Calculated properties

When Sr2Pt3AuGe4 (No. 115) is calculated with DFT (r2SCAN), the cell volume per atom is 20.1 Å³/atom. We ran r2SCAN+U on KMoF4 (No. 2) and found that its cell volume per atom is 16.2 Å³/atom.